| formula | system | theory | remark | result |
|---|---|---|---|---|
| Si(110)–SiO2 interface | O atom (bonded to 2 Si at 1.61 to 1.62 Å with an angle of 138°; 2.2 Å from the defect's centre; 1.8 Å into the amorphous SiO2 from the interface) at a Si dangling bond (backed by two O and one Si) with added Cl (charge 0; 1.8 Å into the amorphous SiO2 from the interface) in a stack | PBEsol ΔSCF on HSE06 geometries | atoms' shifts narrowly missed their lab check; one small model of the interface | core-level O 1s binding-energy shift (relative to the same atom without the defect) 0.16 eV; initial-state part of the O 1s shift (relative to the same atom without the defect) 0.19 eV; final-state (screening) part of the O 1s shift (relative to the same atom without the defect) -0.03 eV |
| amorphous Al2O3 on amorphous SiO2 | O atom (bonded to 1 Si at 1.66 Å and 2 Al at 1.79 to 1.93 Å; 3.3 Å from the defect's centre; 0.2 Å into the amorphous Al2O3 from the interface) at an O vacancy with added 2 H (charge 0; 0.8 Å into the amorphous Al2O3 from the interface) in a stack | r2SCAN ΔSCF on HSE06 geometries | atoms' shifts narrowly missed their lab check; one small model of the interface | core-level O 1s binding-energy shift (relative to the mean line inside the amorphous Al2O3 without the defect) 0.23 eV |
| hydroxylated (0001) slab of hexagonal La2O3 (OH coverage: 10.0 nm⁻²) | surface O atom (bonded to H and 3 La; donating an H bond to F; 0.2 Å below the adsorbate-free surface's top heavy atom) beside reacted ClF3 (split into ClF2 (on La) and F (on La)), areal coverage of 0.83 per square nanometer | PBEsol ΔSCF on r2SCAN+rVV10 geometries | its lab check passed, but had no case like this; one of several forms of this termination; the surface is metastable, as it has a lower form; the substrate's O line converged slowly; other products may be lower; a little less sure, as it converged slowly | core-level O 1s binding-energy shift (relative to the substrate's own line) 1.60 eV |
| amorphous In-Ga oxide (In:Ga = 2:1) | O atom (of a hydroxyl; neighbours Ga at 1.99 Å (which has 5 O), Ga at 2.01 Å (6 O), In at 2.31 Å (6 O); H at 1.022 Å; 1.02 Å from the defect) at interstitial H (charge +1; as a hydroxyl; nearest metals Ga at 2.4 Å, Ga at 2.4 Å, Ga at 2.4 Å, In at 2.8 Å and In at 2.9 Å) | HSE06 ΔSCF on r2SCAN geometries | a learned potential made the glass; without the cell's charged background, about 0.2 eV higher per unit of positive charge | core-level O 1s binding-energy shift (relative to its element's mean in the defect-free film) 1.31 eV |
| hydroxylated α-cristobalite SiO2(101) (single silanols, 4.9 OH/nm²) | O atom (in ClCrO2; bonded to Cr; accepting an H bond from O; one of 2 alike) of the adsorbed product of the step O-H* + CrO2Cl2 → O-CrO2Cl* + HCl, areal coverage of 0.61 per square nanometer | r2SCAN ΔSCF on r2SCAN+rVV10 geometries | not checked against measurements; the product may have lower forms; less sure, as electrons probably drifted into a level that the hole pulls down | core-level O 1s binding-energy shift (relative to O bonded to Cr in gaseous CrO2Cl2) -0.96 eV; final-state (screening) part of the O 1s shift (relative to O bonded to Cr in gaseous CrO2Cl2) -0.94 eV |